Calculated properties

When MgCd4S4Se (space group R3m) is calculated with DFT-PBEsol, the formation energy from the elements is -0.76 eV/atom.
We ran SCAN on LiMnC2O6 (space group R32) (remark: doubtful: it includes the strain energy of another functional's geometry) and found that its formation energy from the elements is -1.72 eV/atom.
We ran AM05 on cubic TiSiO4 (space group F-43m) and found that its formation energy from the elements is -2.82 eV/atom.
We ran DFT-r2SCAN on tetragonal Sr2ZrSnO6 (space group I4/m) and found that its formation energy from the elements is -3.05 eV/atom.
We ran DFT-PBEsol on trigonal HfZr2N3 (space group P-3m1) and found that its formation energy from the elements is -1.93 eV/atom.
We ran r2SCAN+rVV10 on MnFePt3Ni3 (space group P-4m2) (remark: doubtful: it includes the strain energy of another functional's geometry) and found that its formation energy from the elements is -0.32 eV/atom.
When triclinic NaTaOH3 (space group P-1) is calculated with WC, the formation energy from the elements is -0.78 eV/atom.
When orthorhombic Mo3SnS8 (space group Pmm2) is calculated with DFT (LDA) (remark: doubtful: it includes the strain energy of another functional's geometry), the formation energy from the elements is -0.72 eV/atom.